DFT results

| formula | space group | case | functional | boron-11 quadrupole coupling constant (QCC) [MHz] | atomic spin population (Voronoi partitioning) [electrons] |
|---|---|---|---|---|---|
| cubic boron nitride | F$\bar{4}$3m | V$_{B}$–C$_{B}$ center, charge -1, spin 1/2, about Cs symmetry, nucleus: B with 4 N at 1.52 to 1.59 Å, 1.52 Å from the atom with the most spin, mean of 2 alike | r2SCAN on HSE06 geometries | 0.52 | -0.007 |